With HSE06, we obtain for Ba₃V₄(PO₄)₆ [P2₁] a calculated E_gap of 3.09 eV.